DFT results

second intermediate in the aqueous oxidation of the Si-Si bond of SiF-Si at a corner of a ten-atom cage cut from silicon and capped with H, as on a (111) face (a cluster model of silicon) by HO2⁻, 3 further explicit waters, etchant at 1 mol/L, multistep oxidation; at this point: with the bond broken and a new group on the center
functional: B3LYP-D4/C-PCM
Si-Si distance (bond to the leaving group): 3.816 Å
Si-O distance (new bond): 1.653 Å
angle between the new bond and the bond to the leaving group: 76 degrees

InGaZnO$_4$ with an amorphous structure, Ga atom (with a share of the trapped electrons; neighbours O at 1.88, 1.89 and 1.92 Å; nearest metal In at 2.74 Å; 1.74 Å from the defect) at an O vacancy (charge 0; the missing O was bonded to 1 In, 1 Ga and 2 Zn; nearest metals In at 1.7 Å, Ga at 1.7 Å, Zn at 2.4 Å, Zn at 2.8 Å and In at 3.6 Å)
functional: HSE06 on r2SCAN geometries
remark: such values missed their lab check; a learned potential made the glass
quadrupole coupling C_Q of ⁷¹Ga: -20.9 MHz
field-gradient asymmetry η: 0.87